First-principles data

gas-phase abstraction Ti(CH3)2Cp2 + NH2 → Ti(CH2)(CH3)Cp2 + NH3
functional: transition-state theory with Eckart tunneling on ωB97M-V//ωB97X-D3(BJ)
remark: not checked against measurements
log10 of the rate constant in cm³ molecule⁻¹ s⁻¹ (100 °C, high-pressure limit): -15.5
log10 of the rate constant in cm³ molecule⁻¹ s⁻¹ (200 °C, high-pressure limit): -15.1
log10 of the rate constant in cm³ molecule⁻¹ s⁻¹ (300 °C, high-pressure limit): -14.8
log10 of the rate constant in cm³ molecule⁻¹ s⁻¹ (400 °C, high-pressure limit): -14.5

gas-phase insertion reaction of GeH2 with SiH(CH3)3 giving CH3GeH2SiH(CH3)CH3
functional: transition-state theory with Eckart tunneling on CCSD(T)//ωB97X-D3(BJ)
remark: the same calculation in ωB97M-V missed its lab check on rates; may be far slower at low pressure; its basis overbinds saddles with such heavy atoms, so the barrier is probably too low
log10 of the rate constant in cm³ molecule⁻¹ s⁻¹ (100 °C, high-pressure limit): -23.6
log10 of the rate constant in cm³ molecule⁻¹ s⁻¹ (200 °C, high-pressure limit): -21.5
log10 of the rate constant in cm³ molecule⁻¹ s⁻¹ (300 °C, high-pressure limit): -20.2
log10 of the rate constant in cm³ molecule⁻¹ s⁻¹ (400 °C, high-pressure limit): -19.2